DFT results

According to r2SCAN, the (001) surface of Bi4FeS7 in C2/m (ending in S over Bi) has an average surface formation energy of 0.19 J/m2 and a tensile surface stress averaged over both faces and all in-plane directions of -0.2 N/m. At the r2SCAN level, the (110) surface of tetragonal MgNi2O4 (magnesium nickel oxide) in I41/amd (half a layer of Mg termination above 2 O) shows an average surface formation energy of 1.29 J/m2 and a tensile surface stress averaged over both faces and all in-plane directions of 3.1 N/m. At the r2SCAN+rVV10 level, the (110) surface of tetragonal Ag2BeSnSe4 (silver beryllium tin selenide) in I-4 (AgBeSe2 termination above Se and, on the other side, Se termination above AgSn) shows an average surface formation energy of 0.61 J/m2 and a tensile surface stress averaged over both faces and all in-plane directions of 0.6 N/m. According to r2SCAN, orthorhombic intermetallic LaPt2Cu3(001) surface in Cmmm (Pt2Cu termination above LaCu2 and, on the other side, LaCu2 termination above Pt2Cu) has an average surface formation energy of 1.63 J/m2 and a tensile surface stress averaged over both faces and all in-plane directions of 1.5 N/m.